Task: estimate the LDA+SOC result for CaAs<sub>2</sub>S<sub>4</sub> [No. 166] (remark: doubtful: it includes the strain energy of another functional's geometry).
Answer: heat of formation -0.8 eV/atom

Q: What does DFT (PBEsol) give for Er2AsO2 [I4/mmm]?
A: The heat of formation is -2.5 eV/atom.

Q: What does r2SCAN meta-GGA give for Cs<sub>2</sub>ZnSnTe<sub>4</sub> [No. 121]?
A: The heat of formation is -0.8 eV/atom.

Task: estimate the r2SCAN meta-GGA result for CsLiHgTe<sub>2</sub> [No. 67].
Answer: heat of formation -0.9 eV/atom

Task: estimate the r2SCAN meta-GGA result for antiperovskite Cr3GaN [Pm-3m].
Answer: heat of formation -0.1 eV/atom

Task: estimate the HSE06 hybrid DFT result for K2CdSiTe4 [I-42m].
Answer: heat of formation -0.7 eV/atom

Q: What does rSCAN give for VIr<sub>2</sub>Ga [No. 225]?
A: The heat of formation is -0.5 eV/atom.

Task: estimate the PET-MAD-S 1.6 (machine-learned potential) result for Nb<sub>10</sub>GaGe [No. 12].
Answer: heat of formation -0.2 eV/atom